crystal; space group; case; theory; remark; result; experimental value
ZnSbPO; No. 129; at 3 GPa; DFT (r2SCAN); -; "length of lattice vector a 3.805 angstrom; c-axis lattice parameter 8.590 angstrom; mass density 6.251 g cm⁻³; mean nearest-neighbour (NN) spacing 2.337 angstrom; mean bond length between the P site and its 4 nearest neighbours 2.428 angstrom"; -
CsMgBr3; P63/mmc; on the lattice of CsCdBr3; DFT (r2SCAN); -; orientationally averaged effective hole mass (harmonic average) 1.627 m_0; -
Zr3N2O3; Cmc21; +2% biaxial strain in the (100) plane; DFT (PBEsol); -; calculated energy gap 2.84 eV; -
scandium lead tantalum oxide (ScPb2TaO6); No. 38; -2% (001) biaxial strain; HSE03; -; calculated energy gap 3.67 eV; -
ordered Si0.5Ge0.5; No. 51; -2% (010) biaxial strain; DFT (PBEsol); -; "longest Ge–neighbour distance in the first coordination sphere 2.410 angstrom; out-of-plane strain normal to (010) 1.123 %"; -
Li2TaNbO6; R3; -; DFT (PBEsol); -; ΔH_f -2.73 eV/atom; -
strontium zinc antimonide (SrZn2Sb2); No. 164; at 2 GPa; DFT (PBEsol); doubtful; D(E) averaged from about 0.2 eV below to about 0.2 eV above E_F 0.045 states/eV per atom; -
silver gallium antimonide (Ag6GaSb); No. 25; -; DFT (PBEsol); -; bulk modulus B_0 103 GPa; -
HfGeO4; No. 65; -; HSE06@PBE; -; calculated smallest direct gap 3.426 eV; -
Li2Sr6SbAsO12; R-3; -1.6% biaxial strain in the (11-20) plane; PW91; -; calculated energy gap 3.25 eV; -
InSb3Se3Te3; -; two-dimensional structure; HSE06@PBE; doubtful; IP 5.48 eV; -
lead selenide (PbSe); -; two-dimensional structure; DFT (PBE); -; calculated energy gap 1.25 eV; -
In2SeS; P3m1; -; PBE+D3(BJ); -; average volume per atom 27.4 Å³ per atom; -
Sn3Se2S4; No. 2; -; PBE+D3(BJ); -; ΔH_f -0.47 eV/atom; -
vanadium molybdenum sulfide (V2MoS6); No. 136; at 10 GPa; DFT (PBEsol); -; D(E) averaged from about 0.4 eV below to about 0.4 eV above E_F 0.615 states/eV per atom; -
B2PN; -; sheet, +1.5% biaxial strain in its plane; WC; -; electron affinity 3.30 eV; -
Ge2SbAsTe5; P3m1; -1% biaxial strain in the (0001) plane; PBE0@PBE; doubtful: the step to a band edge, which was taken from another method's bands, may not hold here; calculated smallest direct gap 0.966 eV; -
InBi2SbSe6; No. 160; -; hybrid DFT (HSE06); -; calculated smallest direct gap 0.601 eV; -
Ta3SbO10; Pm; -1.6% uniaxial strain along [100]; DFT (PBEsol); -; average volume per atom 16.4 Å³ per atom; -
WPI; No. 187; -; PBE+D3(BJ); -; "mass density 9.680 g cm⁻³; mean nearest-neighbour (NN) spacing 2.616 angstrom; length of lattice vector a 3.333 angstrom; c-axis lattice parameter 12.19 angstrom; mean bond length between the I site and its 3 nearest neighbours 2.795 angstrom"; -
V2Sn3S2Se8; No. 156; -; PBE+D3(BJ); -; average volume per atom 22.5 Å³ per atom; -
MgCd2ZnS4; R3m; -; DFT (PBEsol); -; "orientationally averaged effective hole mass (harmonic average) 0.394 m_0; polycrystalline shear modulus in the Voigt-Reuss-Hill approximation 19.89 GPa; E_Hill 54.01 GPa; elastic constant C11 94.34 GPa; elastic constant C12 48.08 GPa"; -
CrNaTeS4; No. 10; -1.5% [010] uniaxial strain; DFT (PBE); -; average volume per atom 23.7 Å³ per atom; -
CuAu-ordered GaP0.5As0.5; -; +0.5% (001) biaxial strain; r2SCAN+rVV10; -; calculated smallest direct gap 1.515 eV; GaP0.5As0.5 (alloy, F-43m): smallest direct gap 2.04 eV (polycrystal, 1e+17 carriers per cm³, 300 K, electroreflectance)